Simulation summary

Formula & Space group & Case & Method & Remark & Result \\
\hline
amorphous In-Zn oxide (In:Zn = 1:5) & - & H on metal at an O vacancy holding two H (charge 0) & HSE06 on r2SCAN geometries & such values missed their lab check, which had only other elements; a learned potential made the glass & ²H nuclear quadrupole coupling constant C_Q (mean absolute value, 12 sites) 0.062 MHz; unsigned quadrupolar coupling C_Q of the ²H nucleus, lowest value among 12 sites 0.043 MHz; largest ²H NMR quadrupolar coupling magnitude C_Q in a set of 12 sites 0.093 MHz; standard deviation (1σ) of the magnitude of the ²H quadrupolar coupling constant C_Q over 12 sites 0.016 MHz; size of the quadrupole coupling C_Q of ²H, mean over the 4 sites where it's bonded to 1 In and 1 Zn 0.061 MHz; magnitude of the ²H quadrupole coupling constant C_Q (e²qQ/h), mean of 4 sites bonded to 2 Zn 0.062 MHz \\
additional molybdenum atom in the amorphous Al₂SiO₅ matrix & - & charge 0, mean over cells' lowest sites & HSE06 on r2SCAN geometries & not checked against measurements; a learned potential made the glass & solution energy relative to an isolated Mo atom -1.66 eV \\
H-terminated Ge(110) (one H per surface Ge atom) & - & etch step (*Ge)(*GeH)2Ge• + PF5(g) → (*Ge)(*GeH)2GeF + PF4(g) (the dangling bond taking F from PF5), 1.36 nm² cell & rev-vdW-DF2//r2SCAN+rVV10 & not checked against measurements; a state is metallic, and so sensitive to the k-mesh & initial-state adsorption energy E_ad (negative for binding) -0.45 eV \\
amorphous Ga-Zn oxide (Ga:Zn = 2:1) & - & O vacancy (charge +1; the missing O was bonded to 2 Ga and 1 Zn; nearest metals Ga at 1.9 Å, Zn at 2.2 Å, Ga at 2.7 Å, Ga at 3.1 Å and Ga at 3.3 Å) & DFT-r2SCAN & not checked against measurements; a learned potential made the glass; this form is never the stable one in HSE06 & RMS field spread σ_B of the whole In, Ga and H EPR hyperfine pattern about its center of gravity 114.0 mT; second-moment width √M_2 of the full In, Ga and H ESR hyperfine envelope omitting the nucleus with the largest share of M_2 2.9 mT; spin PR (fraction of the ~170-atom supercell) 0.028 \\
γ-InSe (R3m) doped with Cd on 3.12% of the In sites (5.3×10²⁰ cm⁻³) & - & bulk layered crystal, periodic array of neutral dopants, site beside 3 Se and 1 In (in its layer's lower half, along z), at the undoped r2SCAN+rVV10 lattice, site symmetry 3m, no spin-orbit coupling & LAK on r2SCAN+rVV10 geometries & not checked against measurements; another form is close in energy, and other methods may prefer it & VBM energy of the doped crystal relative to the pristine VBM, after alignment at the host cores 0.079 eV; Bloch character retained by the valence band edge 95 %; projection of the VBM state onto Cd 2.1 %; ΔE_CBM (doped minus undoped, host cores aligned) 0.055 eV; Bloch spectral weight of the CB edge 98 %; Cd character of the CBM 0.7 % \\
zinc-blende ZnS(110) with one H₂S per outermost Zn, two thirds intact and one third as SH + H & - & surface S atom (bonded to 2 H; donating an H bond to S; 1.6 Å above the adsorbate-free surface's top heavy atom) beside reacted aniline (bonded to the surface, from which H2S came loose), coverage 0.82 per nm² & r2SCAN on r2SCAN+rVV10 geometries & the surface is metastable, as it has a lower form; other products may be lower & initial-state Bader charge of S (no core hole) -0.01 e; Bader atomic charge q(S) in the core-hole final state, hole charge counted -0.06 e \\
hydroxyl-covered hexagonal La₂O₃(0001) bearing 10.0 OH groups per square nanometer & - & C atom (in C6H17N2OZr; bonded to 3 H and N; one of 2 alike) of the adsorbed product of the step O-Zr(NEtMe)3* + H2O → O-Zr(NEtMe)2(OH)* + HNEtMe (earlier: Zr(NEtMe)4 binds at O-H and loses NEtMe as HNEtMe), coverage 0.83 per nm² & HSE06 ΔSCF on r2SCAN+rVV10 geometries & not checked against measurements; one of several forms of this termination; the surface is metastable, as it has a lower form; the product may have lower forms; a little less sure, as it converged slowly & C 1s core-level shift (CLS) vs. gas-phase Zr(NEtMe)4 C bonded to 3 H and N, mean of 4 alike atoms -1.52 eV \\
amorphous In-Ga-Zn oxide (In:Ga:Zn = 3:1:1) & - & nearest metal to an H on metal at interstitial H (charge -1) & r2SCAN ΔSCF & not checked against measurements; a learned potential made the glass; without the cell's charged background, about 0.2 eV higher per unit of positive charge; some sites aren't minima in HSE06; some sites include a lasting rearrangement of the glass; most sites probably have a lower form & average In 3d binding energy shift for 18 sites occupied by In, with respect to the In average in the defect-free film -0.16 eV; min. ΔBE(In 3d) (18 In sites, vs. mean In BE of the defect-free film) -0.45 eV; In 3d BE shift vs. the defect-free film's In mean (highest of 18 sites occupied by In) 0.13 eV; ΔBE(In 3d) vs. the defect-free film's In mean, avg. of the 4 sites bonded to 4 O + 1 H -0.08 eV; ΔBE(In 3d) vs. the defect-free film's In mean, avg. of the 14 sites bonded to 5 O + 1 H -0.19 eV \\
shorted metal-ferroelectric-metal structure of Pca2_1 Hf₀.₅Zr₀.₅O₂(001) with Ti-terminated TiN(111) as top and bottom electrodes & - & 8 cation planes thick, ordered alloy, rock-salt TiN strained to fit the film, abrupt single-domain model, polarization counted from cubic fluorite, with Al in place of the metal of the electrode's first plane at its top interface & PBEsol with a finer k-mesh on r2SCAN+rVV10 geometries & not checked against measurements & E_up − E_down per unit area 0.20 J m-2 \\
vanadium phosphide (VP₂) & C2/m, monoclinic & r2SCAN structure, axes b < c < a & LAK & - & ρλ product (constant mean free path, from the direction-averaged conductivity) 104 ×10⁻¹⁶ Ω m² \\
baddeleyite (ZrO₂) & - & zirconium-site silicon complexed with zirconium-site aluminum, charge 0, spin 1/2, about C1 symmetry, nucleus: Zr with 7 O at 2.07 to 2.22 Å, 2.22 Å from the atom with the most spin & PBEsol on HSE06 geometries & a lower, rearranged state exists & C_Q(⁹¹Zr) -46.1 MHz; N↑ − N↓ in the atom's Voronoi cell -0.009 electrons \\
gas-phase dissociative ionization e⁻ + Cu(acac)(C2Me2) → Cu(C2Me2)⁺ + acac + 2 e⁻ & - & C2Me2: 2-butyne, acac: acetylacetonato & B2GP-PLYP-D3(BJ)//ωB97X-D3(BJ) & not checked against measurements & thermochemical onset at 0 K 10.51 eV \\